Calculated properties

PBE0-D3(BJ) on r2SCAN+rVV10 geometries predicts that one CH4 molecule in a-SiO2 (normal density, bond-switching model) (one amorphous cell, at its Si8O8 ring bottleneck, nearest atom 2.13 Å from the center in the gas-free matrix, minimum penetrant–matrix distance H–O 2.18 Å) (remark: not checked against measurements; the glass is a bond-switching model) has an activation energy for permeation, from the gas phase to the top of the easiest path through the glass of 1.38 eV and an energy barrier for diffusion along the easiest path through the glass (highest point minus lowest-energy site) of 1.69 eV.